Calculated properties

1. MoC (molybdenum carbide) in P6_3/mmc, No. 194, same cell size and shape as MoN: DFT (PBE) avg. NN distance rNN 2.179 Å, average distance from the C site to its 6 nearest neighbors 2.179 Å
2. intermetallic Lu2CoIn3 in P6_3/mmc, No. 194, ε = +2.4% along [0001], all other strain components zero: DFT (PBEsol) avg. NN distance rNN 2.896 Å, minimum first-shell distance around In 2.756 Å, longest In bond length in the first coordination shell 3.355 Å
3. GeSiO4 in Cmmm, +3% uniaxial strain along [010], other dimensions held: DFT (PBE) avg. NN distance rNN 1.831 Å, minimum first-shell distance around Si 1.821 Å, longest Si bond length in the first coordination shell 1.829 Å
4. PtNiSi2 (platinum nickel silicide) in Pmc2_1, No. 26, (100) in-plane biaxial strain of -2.4%, no out-of-plane cell relaxation: DFT (PBE) avg. NN distance rNN 2.305 Å, minimum first-shell distance around Pt 2.378 Å, longest Pt bond length in the first coordination shell 2.760 Å
5. Ge3PbS4 in Pm, No. 6, same cell size and shape as PbGe3Se4: r2SCAN+rVV10 avg. NN distance rNN 2.464 Å, average distance from the S site to the atoms in its nearest-neighbour shell 2.475 Å
6. MgTi2P2O10 in P21/c, +0.75% shear strain between [010] and [100]: DFT (PBEsol) avg. NN distance rNN 1.627 Å, minimum first-shell distance around P 1.534 Å, longest P bond length in the first coordination shell 1.548 Å
7. BaMgSeTe in R3m, on the lattice of BaMgSTe: DFT (PBE) avg. NN distance rNN 2.989 Å, average distance from the Se site to its 6 nearest neighbors 3.050 Å
8. Ga2NP in R3m, No. 160, same cell size and shape as Al2NP: DFT (r2SCAN) avg. NN distance rNN 2.045 Å, average distance from the Ga site to the atoms in its nearest-neighbour shell 2.038 Å
9. GeO8Si2Sn in C2, No. 5, (001) in-plane biaxial strain of +3.6%, no out-of-plane cell relaxation: DFT (PBEsol) avg. NN distance rNN 1.667 Å, minimum first-shell distance around Ge 1.741 Å, longest Ge bond length in the first coordination shell 1.742 Å
10. InPS4 in I-4, +3% uniaxial strain along [001], other dimensions held: DFT (PBEsol) avg. NN distance rNN 2.131 Å, minimum first-shell distance around P 2.058 Å, longest P bond length in the first coordination shell 2.058 Å
11. intermetallic AuAgSn3 in C2, No. 5, ε = +4.5% along [100], all other strain components zero: DFT (r2SCAN) avg. NN distance rNN 2.848 Å, minimum first-shell distance around Au 2.781 Å, longest Au bond length in the first coordination shell 3.004 Å
12. CaZn2P2 (calcium zinc phosphide) in P-3m1, No. 164, (11-20) in-plane biaxial strain of +1.5%, no out-of-plane cell relaxation: DFT (PBEsol) avg. NN distance rNN 2.522 Å, minimum first-shell distance around Zn 2.421 Å, longest Zn bond length in the first coordination shell 2.525 Å